Calculated properties

formula  system  method  remark  log10 of the ratio of the uptake rate on H-terminated Ge to that on SiO2 at 150 °C
dimerized Ge(100) (2×1) with one Ge-H bond on every dimer atom vs. a-SiO2 with [OH] = 4.1 nm⁻²  initial uptake of tricarbonyl(trimethylenemethane)ruthenium with no inhibitor, 10 Pa precursor partial pressure  transition-state theory on HSE06-D3(BJ)//r²SCAN+rVV10 (no better than guessing on published processes)  r2SCAN+rVV10 missed its lab check on sticking probabilities; first steps on ideal surfaces, not a film's selectivity; one patch of a glass that a learned potential made; the reference surface relaxed to a lower form; the slab has a lower form; this approach missed its lab check on selectivity  -9.2